[r2SCAN+rVV10] GeSiSe2 [P21/m]: net spin moment = 0.00 μ_B/atom